Simulation summary

Within HSE06, a C dangling bond (backed by three Si) near the interface of SiO2 on the polar faces of 4H-SiC (model 4) (0.9 Å into the 4H-SiC from interface 2, the C face, (000-1), of 4H-SiC against SiO2) (remark: one site in one model; one charge is only metastable; this method failed its lab check) is found to have a (+1/0) charge transition level above the VBM of 4H-SiC of -0.21 eV.